Computed values

DFT-r2SCAN gives RhPt3Cu (P21/m) an E_f of -0.03 eV/atom.
r2SCAN+rVV10 predicts that monoclinic Na3DyI6 (C2, No. 5) has an E_f of -1.52 eV/atom.
DFT-r2SCAN gives tetragonal HfCu4Si2 (P4_2/mnm, No. 136) an E_f of -0.33 eV/atom.
DFT-r2SCAN predicts that triclinic Cr4Rh7Pt (P-1, No. 2) has an E_f of -0.12 eV/atom.